{"compound": "ZrSi2 (zirconium disilicide)", "space_group": "Cmcm, #63", "system": "randomly placed interstitial O atoms, N_defects/N_sites = 11.8/100", "method": "r2SCAN on PBEsol geometries", "rough proportion of the projected density of states (PDOS) at the Fermi energy due to zirconium [%]": 66, "rough proportion of the projected density of states (PDOS) at the Fermi energy due to silicon [%]": 29, "rough proportion of the projected density of states (PDOS) at the Fermi energy due to oxygen [%]": 5}